Computed values

rev-vdW-DF2//r2SCAN+rVV10 gives the reaction CH3* + H* → CH4(g) (recombinative desorption) at two neighbouring rebonded atoms at a step's foot (Si-CH3 and Si-H) on otherwise Cl-saturated Si(001)(2×1) containing rebonded SB steps (4.73 nm² cell) (remark: not checked against measurements; a state with two lone dangling bonds may have a lower, spin-polarized form) an overall reaction energy, products separated of 2.17 eV, a ΔE_rxn (adsorbed products, before desorption) of 2.03 eV and a ΔE_des of the gaseous product of 0.14 eV. HISS predicts that N-vacancy defect near the interface between Si3N4 and Si(001) (0.5 Å into the Si from interface 2, at a site bonded to 3 Si, Fermi level at the VBM of Si, against N2 molecules) (remark: one site in one model; probably a metastable form; not checked against measurements) has a defect formation energy in charge state 0 of 4.26 eV. DD-PBE0 on HSE06 geometries predicts that v_O in θ-aluminum oxide (charge -1, spin 1/2, on the O site with 3 Al at a mean 1.79 Å, about Cs symmetry, nucleus: O with 3 Al at 1.81 to 1.86 Å, 4.18 Å from the atom with the most spin, mean of 2 alike) has an isotropic hyperfine interaction with the oxygen-17 nucleus of -37.0 MHz, a uniaxial hyperfine constant b of the oxygen-17 nucleus (A∥ = a + 2b) of -3.53 MHz, a C_Q(¹⁷O) of 2.52 MHz and a N↑ − N↓ in the atom's Voronoi cell of 0.029 electrons. r2SCAN+rVV10 predicts that an isolated slab with 6 metal-atom layers built from bulk P21/c HfO2 in the (010) orientation (with 1 × (O replaced by 2 Cl) on each face per 26 Å² cell) (remark: not checked against measurements) has a tensile surface stress along the 5.09 Å in-plane lattice vector (compression negative) of -1.87 N/m, a tension-positive surface stress at right angles to the cell's 5.09 Å side of -0.57 N/m and a surface shear stress magnitude along the 5.09 Å cell vector of 0.24 N/m. LAK on r2SCAN geometries predicts that an In atom (neighbours O at 2.07, 2.07, 2.16, 2.19 and 2.26 Å; nearest metal Ga at 3.02 Å; 2.3 Å from the defect) at an O vacancy (charge +1; the missing O was bonded to 1 In and 2 Ga; nearest metals Ga at 1.8 Å, In at 2.3 Å, Ga at 2.6 Å, Ga at 3.4 Å and Ga at 3.8 Å) in In-Ga-Zn oxide (amorphous, 2:3:1 metal atomic ratio) (remark: a learned potential made the glass; this form is never the stable one in HSE06) has a s-like net spin within the atom's PAW radius of 0.011 electrons, a p component of the local spin magnetization in the PAW sphere of 0.006 electrons and a spin-up minus spin-down d occupation in the atom's PAW sphere of 0.003 electrons. r2SCAN+rVV10 predicts that EtSH adsorbed on amorphous InGaZnO4 with 6.9 OH per nm² (coverage 0.86 per nm², intact) (remark: one small patch, and a learned potential made the glass; the surface is metastable, as it has a lower form) has a surface distortion energy of 0.23 eV, a ΔE_def of the adsorbate of 0.03 eV, an adsorbate-slab interaction energy, excluding deformation energies of -1.08 eV and a dispersion component of the adsorption energy from the nonlocal correlation functional of -0.34 eV. rev-vdW-DF2 gives ZrI2 adsorbed on Si-terminated ZrSi2(021) (axes c < a < b) (remark: this method missed its lab check) a formation energy w.r.t. Zr(s) + HI(g) + H2(g) of -4.70 eV. r2SCAN+rVV10 gives Co at the coincidence interface of Ru(0001) with two sheets of graphene (substituting on the most compressed Ru site, one solute atom per 0.82 nm², matched at 13:16 surface cells, rotated by 13.9°, graphene strained by -1% and -1%) (remark: not checked against measurements; an idealized interface, with no sites tried inside the graphene) a segregation energy relative to a substitutional site in bulk Ru (negative = favorable segregation) of -0.38 eV. transition-state theory on optB88-vdW//r2SCAN+rVV10 gives the reaction WOCl4 → WOCl3* + Cl* at a full inhibitor layer of butanethiol (bound by BuSH → C4H9* + S* + ½ H2; 2.7 per nm²) on clean (110) facet of W (1.48 nm² cell, gas at 10 Pa) (remark: not checked against measurements; an unconfirmed saddle; each molecule is taken to wait as the bound ion; the adsorbed precursor is ionized, so this holds only at about one per cell; the inhibitors move aside, over an unknown barrier; the product can fall back, so it assumes a further step that takes 1 s; the top may be a constrained point on the way into the layer; with estimated vibrations) a lg(r_net / s⁻¹) per site, competing pathways excluded, T = 250 °C of 4.0, a lg(r_net / s⁻¹) per site, competing pathways excluded, T = 400 °C of 1.9 and a lg(r_net / s⁻¹) per site, competing pathways excluded, T = 550 °C of -1.0. HSE06 on r2SCAN geometries gives an O atom (bonded to 2 In and 1 Ga; 3.96 Å from the defect) at interstitial H (charge +1; as a hydroxyl; nearest metals In at 2.6 Å, Ga at 2.8 Å, In at 2.8 Å, Ga at 3.0 Å and Ga at 3.0 Å) in amorphous In-Ga oxide (In:Ga = 1:1) (remark: such values missed their lab check; a learned potential made the glass) a nuclear quadrupole coupling constant C_Q of ¹⁷O of 5.56 MHz. ωB97M-V//ωB97X-D3(BJ) predicts that gaseous Al(NH2)2 (name: diamidoaluminium) has a ΔE for cation relaxation from the neutral equilibrium structure of -1.13 eV and a ΔE for anion relaxation from the neutral equilibrium structure of -0.28 eV. r2SCAN+rVV10 gives (dimethylamino)trimethylsilane adsorbed on Cu2O(100) with 5.6×10¹⁴ cm⁻² bridging OH (copper native oxide model) (1.43 nm² cell) a d(N_ads–H_surf), shortest of 1.70 Å and a net Bader charge on the adsorbed molecule of 0.04 e.